manganese metagermanate (Pbca, no. 61) | GGA-PBE | sound velocity, longitudinal 5.06 km/s | transverse sound speed c_T 2.75 km/s | Debye temperature T_D 390 K; vs lab value: Debye temperature 230 K (orthopyroxene (enstatite type), calorimetric, from heat capacity between 15.6 and 29 K); MnGeO3 (ilmenite structure, R-3): longitudinal speed of sound 6.96 km/s (polycrystal), transverse speed of sound 3.61 km/s (polycrystal)
zinc blende indium antimonide (F-43m, no. 216) | r2SCAN+D4 | sound velocity, longitudinal 3.65 km/s | transverse sound speed c_T 2.00 km/s | Debye temperature T_D 202 K; vs lab value: longitudinal speed of sound 3.4 km/s, transverse speed of sound 1.91 km/s (293 K), Debye temperature 203 K (referred to 0 K)